Calculated properties

Within r2SCAN+rVV10, non-polar orthorhombic (Pbcn) HfO2 with C on 3.12% of the anion sites and compensating vacancies on 3.12% of the O sites (variable-cell relaxation to zero stress, Hf32C2O60 supercell) is found to have an effective CN of Hf of 5.7, an average bond length of Hf of 2.082 Å, an effective CN of O of 2.9, an average bond length of O of 2.082 Å, an effective CN of C of 4.0 and an average bond length of C of 2.124 Å.